DFT results

At the HSE06 on r²SCAN+rVV10 geometries level, a substrate-free HfO2 film with a thickness of 3 cation layers, cut parallel to the (111) plane of the polar Pca21 crystal (polar c axis, OH⁻ groups added to the positive face and H⁺ ions to the negative face, 1 of each per 45 Å² surface cell) (remark: not checked against measurements) shows a surface energy (mean of both faces, relative to the crystal and free H2O at 0 K) of 0.97 J/m2, an energy relative to the bulk monoclinic (P21/c) phase and free H2O at 0 K of 527.8 meV per cation, an energy of the crystal that it was cut from relative to the bulk monoclinic (P21/c) phase of 72.4 meV per cation and an energy change from the bare film (per pair of charges put on the faces, taking up H2O, negative if favorable) of -1.740 eV.

At the HSE06 on r²SCAN+rVV10 geometries level, a free-standing (001) slab of monoclinic (P21/c) Hf0.5Zr0.5O2 with 6 cation layers (Hf and Zr ordered on alternate planes, bare slab biaxially strained by +3%) (remark: not checked against measurements) shows a surface energy (mean of both faces, relative to the equally strained crystal) of 1.50 J/m2, an energy relative to the bulk monoclinic (P21/c) phase without strain of 524.0 meV per cation, an energy of the equally strained crystal that it was cut from relative to the bulk monoclinic (P21/c) phase without strain of 85.1 meV per cation and a magnitude of the difference between its faces' vacuum levels of 0.01 eV.

According to r²SCAN on r²SCAN+rVV10 geometries, a free-standing (100) slab of tetragonal (P42/nmc) ZrO2 with 8 cation layers (Miller indices referred to a 3.6 × 3.6 × 5.2 Å cell, 1 H2O adsorbed per 37 Å² surface cell on each side) (remark: the same calculation in r2SCAN+rVV10 missed its lab check; it may have no barrier to the lower form; only metastable) has a surface energy (mean of both faces, relative to the crystal and free H2O at 0 K) of 0.75 J/m2.

At the LDA on r²SCAN+rVV10 geometries level, a freestanding rutile-type TiO2 (P42/mnm) nanosheet with (101) faces and a thickness of 6 cation layers (1 adsorbed NH3 per face in a 2×1 cell (50 Å²)) (remark: not checked against measurements) shows a surface energy (mean of both faces, relative to the crystal and free NH3 at 0 K) of 0.81 J/m2 and an energy change from the bare film (per NH3 taken up, negative if favorable) of -1.718 eV.

According to PBEsol on r²SCAN+rVV10 geometries, a free-standing θ-Al2O3(010) slab (C2/m) with 7 cation layers (pristine surface, indexed using lattice parameters 11.8, 2.9 and 5.6 Å) (remark: not checked against measurements; it may have no barrier to the lower form; only metastable) has a surface energy (mean of both faces) of 2.05 J/m2, an energy relative to the bulk α (corundum, R-3c) phase of 680.5 meV per cation and a magnitude of the difference between its faces' vacuum levels of 0.00 eV.

At the optB88-vdW//rev-vdW-DF2 level, the (311) surface of CoSi2 (Fm-3m, cubic) (outer planes as cut: Si/Co/Si/Si at depths of 0.0/0.4/0.8/1.6 Å) (remark: not checked against measurements) shows a surface energy of 2.03 J/m2.

According to rev-vdW-DF2, the (100) surface of PtAl2 (Fm-3m, cubic) (outer planes as cut: Al2/Pt/Al2/Pt at depths of 0.0/1.5/3.0/4.4 Å) (remark: not checked against measurements) has a surface energy (at mid-range chemical potentials) of 1.65 J/m2, a surface energy (Al-poor limit) of 1.82 J/m2 and a surface energy (Al-rich limit) of 1.48 J/m2.

At the PBEsol on r²SCAN+rVV10 geometries level, a freestanding rutile-type SnO2 (P42/mnm) nanosheet with (100) faces and a thickness of 6 cation layers (2 adsorbed NH3 per face in a 2×1 cell (30 Å²)) (remark: not checked against measurements) shows a surface energy (mean of both faces, relative to the crystal and free NH3 at 0 K) of -0.12 J/m2, an energy relative to the bulk rutile (P42/mnm) phase and free NH3 at 0 K of -37.2 meV per cation and an energy change from the bare film (per NH3 taken up, negative if favorable) of -1.314 eV.

According to optB88-vdW//rev-vdW-DF2, the (102) surface of IrSi (Pnma, orthorhombic) (outer planes as cut: Ir/Ir/Si/Ir at depths of 0.0/0.5/1.1/1.4 Å, axes: 5.6 × 3.3 × 6.3 Å) (remark: not checked against measurements) has a surface energy (at mid-range chemical potentials) of 2.37 J/m2.

According to optB88-vdW//rev-vdW-DF2, the (001) surface of ZrSi2 (Cmcm, orthorhombic) (axes: 3.7 × 14.8 × 3.7 Å) (remark: not checked against measurements) has a surface energy of 1.55 J/m2.

According to PBEsol on r²SCAN+rVV10 geometries, a free-standing (100) film of 8 cation layers cut from body-centred tetragonal (P42/mnm) AlN (pristine surface, indexed using lattice parameters 5.3, 5.3 and 3.1 Å) (remark: not checked against measurements) has a surface energy (mean of both faces) of 1.70 J/m2, an energy relative to the bulk wurtzite (P63mc) phase of 292.9 meV per cation, an energy of the crystal that it was cut from relative to the bulk wurtzite (P63mc) phase of 76.8 meV per cation and a magnitude of the difference between its faces' vacuum levels of 0.00 eV.

At the DFT-PBEsol level, the (3 3 -2) free surface of Mo (Im-3m, cubic) (unreconstructed (110) vicinal) (remark: not checked against measurements) shows a surface energy of 3.37 J/m2.

At the optB88-vdW//rev-vdW-DF2 level, the (001) surface of Pt2Si (I4/mmm, tetragonal) (outer planes as cut: Si/Pt2/Si/Pt2 at depths of 0.0/1.5/3.0/4.5 Å, axes: 4.0 × 4.0 × 6.0 Å) (remark: not checked against measurements) shows a surface energy (at mid-range chemical potentials) of 1.67 J/m2.

According to RPBE//rev-vdW-DF2, the (131) surface of ScSi (Cmcm, orthorhombic) (outer planes as cut: Si2/Sc/Sc/Si2 at depths of 0.0/0.4/1.7/2.1 Å, axes: 4.0 × 9.9 × 3.7 Å) (remark: not checked against measurements) has a surface energy (at mid-range chemical potentials) of 1.63 J/m2.